Computed values

YAgS2 (P2/m), (100) surface, 19.4 Å film / r2SCAN / surface energy 0.40 J/m²
tetragonal Sc2NiAl4Ge2(101) slab (I4/mmm), 7.8-Å-thick slab / PBEsol / surface energy 1.44 J/m²
tetragonal Zn2InAl2(100) slab (I4/mmm), 7.9-Å-thick slab / PET-OMat-S (machine-learned potential) / surface energy 0.70 J/m²
Y2Sc2CSb2 (I4/mmm), (100) surface, 8.9 Å film / HSE06 (remark: doubtful: it includes the strain energy of another functional's geometry) / surface energy 1.08 J/m²
monoclinic AuAg3(010) slab (C2/m), 8.6-Å-thick slab / SOGGA (remark: doubtful: it includes the strain energy of another functional's geometry) / surface energy 1.29 J/m²
orthorhombic CoNi3Si4(110) slab (Pmc21), 8.5-Å-thick slab / PET-OMat-S (machine-learned potential) / surface energy 1.91 J/m²
monoclinic Mg2Zn3SSe4(010) slab (Cm), 8.1-Å-thick slab / r²SCAN+SOC (remark: doubtful: it includes the strain energy of another functional's geometry) / surface energy 0.48 J/m²
AuAsO3 (C2/m), (100) surface, 7.3 Å film / HSE06 (remark: doubtful: it includes the strain energy of another functional's geometry) / surface energy 0.50 J/m²
tetragonal CoAu2Zn5(100) slab (I4/mmm), 9.8-Å-thick slab / PET-OMat-S (machine-learned potential) / surface energy 1.01 J/m²
tetragonal VW3Cr4(110) slab (P4/mmm), 10.5-Å-thick slab / HSE06 (remark: doubtful: it includes the strain energy of another functional's geometry) / surface energy 3.73 J/m²
monoclinic Au9Sn(010) slab (C2/m), 6.2-Å-thick slab / PET-OMat-S (machine-learned potential) / surface energy 0.75 J/m²
CrB-type NbB(100) slab (Cmcm), 9.8-Å-thick slab / HSE06 (remark: doubtful: it includes the strain energy of another functional's geometry) / surface energy 4.24 J/m²